DFT results

Pr₃Rh₄Pb₁₃ [Pm-3n]
functional: r2SCAN meta-GGA
Pb 6p orbital occupancy per atom: 2.4
occupied Pb 6p band centre relative to E_F: -2.79 eV

C₂H₁₀N₂Nd₂O₁₆S₄ [P-1]
functional: r2SCAN+rVV10
C 2p orbital occupancy per atom: 2.9
barycentre of the filled part of the C 2p band referenced to the valence band edge E_v: -4.44 eV
S 3p orbital occupancy per atom: 1.2
barycentre of the filled part of the S 3p band referenced to the valence band edge E_v: -5.90 eV
O 2p orbital occupancy per atom: 4.9
barycentre of the filled part of the O 2p band referenced to the valence band edge E_v: -2.60 eV